Simulation summary

We ran HSE06+D3 on tetradecafluoropentacene (C22F14) (C2/m) (at a pressure of 8 GPa) (remark: without LO-TO splitting) and found that its maximum zone-center phonon frequency (no LO-TO splitting) is 2402 cm⁻¹.

We ran PET-OMat-S (machine-learned potential) on La2YO2 (I4/mmm) (remark: without LO-TO splitting) and found that its maximum zone-center phonon frequency (no LO-TO splitting) is 414 cm⁻¹.

When C8H4N2S2 (P21/c) is calculated with PET-OMAD-S+D3(BJ) (machine-learned potential) (remark: without LO-TO splitting), the maximum zone-center phonon frequency (no LO-TO splitting) is 3104 cm⁻¹.

We ran HISS on TaPd3 (Pmmn) (remark: without LO-TO splitting) and found that its maximum zone-center phonon frequency (no LO-TO splitting) is 236 cm⁻¹.

When K2FeSe2O6 (R-3m) is calculated with MACE-MPA-0 (machine-learned potential) (remark: without LO-TO splitting), the maximum zone-center phonon frequency (no LO-TO splitting) is 762 cm⁻¹.

When Zr2Ga3 (Cmcm) is calculated with DFT (PBEsol) (remark: without LO-TO splitting), the maximum zone-center phonon frequency (no LO-TO splitting) is 313 cm⁻¹.

We ran PET-OMat-S (machine-learned potential) on La6InPb2 (P-62m) (remark: without LO-TO splitting) and found that its maximum zone-center phonon frequency (no LO-TO splitting) is 131 cm⁻¹.

When PtCo3Al4 (P4/mmm) is calculated with DFT (PBEsol) (remark: without LO-TO splitting), the maximum zone-center phonon frequency (no LO-TO splitting) is 406 cm⁻¹.